Simulation summary

orthorhombic Cu1 Ga1 Mn1 Zn1 (#47) was studied in r²SCAN, where its 4s orbital population per Ga atom (occupied states) equals 1.4, its mean energy of the filled gallium 4s states measured from the Fermi level equals -7.00 eV, its 4p orbital population per Ga atom (occupied states) equals 3.0 and its mean energy of the filled gallium 4p states measured from the Fermi level equals -3.74 eV.

Within r²SCAN, tetragonal In1 Mn1 Rh2 (#123) is found to have an interband ε2 at 0.5 eV of 30, an interband ε2 at 0.75 eV of 25, an interband ε2 at 1 eV of 24, an interband ε2 at 1.25 eV of 25, an interband ε2 at 1.5 eV of 23 and an interband ε2 at 2 eV of 19.

CsFe2Br8 (C2/m) was studied in r2SCAN+U+rVV10, where its minimum Fe–Br interatomic distance equals 2.32 Å and its minimum Cs–Br interatomic distance equals 3.63 Å.

Within r²SCAN, tetragonal Au1 Mg1 Sc2 (#123) is found to have a reflectance (λ = 450 nm) of 43 %, a reflectance (λ = 550 nm) of 53 %, a reflectance (λ = 633 nm) of 53 % and a reflectance (λ = 650 nm) of 54 %.

monoclinic F1 K1 Se1 Tl2 (#11) was studied in r2SCAN+rVV10 shifted to the HSE06 gap, where its n(0) equals 2.63, its high-frequency dielectric constant ε∞ equals 6.94, its index of refraction at 589 nm equals 3.22, its long-wavelength birefringence equals 0.411, its Δn at 589 nm equals 0.779 and its threshold energy for direct absorption of 1 per micrometer equals 2.20 eV.

rhombohedral Fr3 O8 Os2 (#166) was studied in r²SCAN, where its minimum Os–O interatomic distance equals 1.76 Å and its minimum Fr–O interatomic distance equals 3.12 Å.

Within r²SCAN, tetragonal Co1 In1 La5 (#123) is found to have a 5d orbital population per La atom (occupied states) of 2.3, a mean energy of the filled lanthanum 5d states measured from the Fermi level of -1.32 eV, a 4f orbital population per La atom (occupied states) of 0.2, a mean energy of the filled lanthanum 4f states measured from the Fermi level of -0.95 eV, a 3d orbital population per Co atom (occupied states) of 7.8 and a mean energy of the filled cobalt 3d states measured from the Fermi level of -1.89 eV.

Within r²SCAN, Lu2Co3Si5 (C2/c) is found to have a C11 of 299 GPa, a C12 of 117 GPa, a C13 of 74.6 GPa, a C22 of 265 GPa, a C23 of 101 GPa and a C33 of 258 GPa.

A15 Ti3Pd was studied in r²SCAN, where its volume-normalized absorption cross section of a small nanosphere in water (400–700 nm) equals 19 μm²/μm³ and its volume-normalized absorption cross section of a small nanosphere in water (700–1350 nm) equals 3.3 μm²/μm³.

Within r2SCAN+rVV10 shifted to the HSE06 gap, tetragonal Al1 In1 Mg1 Se4 (#82) is found to have a threshold energy for direct absorption of 1 per micrometer of 2.94 eV, a calculated optical absorption onset relative to Eg of 0.05 eV, a threshold energy for direct absorption of 10 per micrometer of 3.62 eV, an absorption coefficient at 589 nm from direct transitions of 0.00 per μm and a maximum theoretical PV efficiency for a 0.5-micrometer-thick absorber (direct absorption only) of 5.2 %.

Within r2SCAN+rVV10, orthorhombic As3 Ba2 Si1 (#64) is found to have a density of states at the Fermi level of 0.34 per eV per atom.

hexagonal Ge3 Si1 Zr5 (#193) was studied in r²SCAN, where its density of states at the Fermi level equals 0.44 per eV per atom.